Simulation summary

Within DFT-r2SCAN, InAl3(BO3)4 (R32) is found to have an ε<sub>inf</sub> of 3.18, a vibrational part of the static dielectric constant of 5.95, an index of refraction (n) of 1.78, a birefringence of 0.092, a sub-gap reflectivity R of 0.079 and an electronic part of the polarisability (α<sub>el</sub>) of 17.7 Å³ per formula unit.
Within DFT-r2SCAN, monoclinic strontium bromate (Cc) is found to have an ε<sub>inf</sub> of 2.89, an index of refraction (n) of 1.70, a birefringence of 0.046, a sub-gap reflectivity R of 0.067, an electronic part of the polarisability (α<sub>el</sub>) of 13.2 Å³ per formula unit and an ω<sub>LO</sub>,max of 874 1/cm.
Within r2SCAN and r2SCAN+rVV10, Ni2In-type rubidium sulfide (P6<sub>3</sub>/mmc) is found to have an ε<sub>inf</sub> of 3.52, a vibrational part of the static dielectric constant of 10.2, an index of refraction (n) of 1.88, a birefringence of 0.045, a sub-gap reflectivity R of 0.093 and an electronic part of the polarisability (α<sub>el</sub>) of 10.4 Å³ per formula unit.
triclinic cadmium pyrophosphate (P-1) was studied in DFT-HSE06, where its ε<sub>inf</sub> equals 2.96, its index of refraction (n) equals 1.72, its birefringence equals 0.024, its sub-gap reflectivity R equals 0.070 and its electronic part of the polarisability (α<sub>el</sub>) equals 12.6 Å³ per formula unit.
ilmenite-type MnNiO<sub>3</sub> was studied in DFT-HSE06, where its ε<sub>inf</sub> equals 6.46, its index of refraction (n) equals 2.54, its birefringence equals 0.152, its sub-gap reflectivity R equals 0.190 and its electronic part of the polarisability (α<sub>el</sub>) equals 7.30 Å³ per formula unit.
Within r2SCAN and HSE06, olivine iron germanium sulfide is found to have an ε<sub>inf</sub> of 6.91, a vibrational part of the static dielectric constant of 4.77, an index of refraction (n) of 2.63, a birefringence of 0.187, a sub-gap reflectivity R of 0.201 and an electronic part of the polarisability (α<sub>el</sub>) of 20.7 Å³ per formula unit.
orthorhombic Cs<sub>3</sub>IO<sub>5</sub> (Cmcm) was studied in DFT-r2SCAN, where its ε<sub>inf</sub> equals 2.90, its vibrational part of the static dielectric constant equals 5.56, its index of refraction (n) equals 1.70, its birefringence equals 0.048, its sub-gap reflectivity R equals 0.068 and its electronic part of the polarisability (α<sub>el</sub>) equals 18.5 Å³ per formula unit.
monoclinic F<sub>7</sub>PaRb<sub>2</sub> (C2/c) was studied in DFT-r2SCAN, where its ε<sub>inf</sub> equals 2.39, its vibrational part of the static dielectric constant equals 8.45, its index of refraction (n) equals 1.55, its birefringence equals 0.020, its sub-gap reflectivity R equals 0.046 and its electronic part of the polarisability (α<sub>el</sub>) equals 12.5 Å³ per formula unit.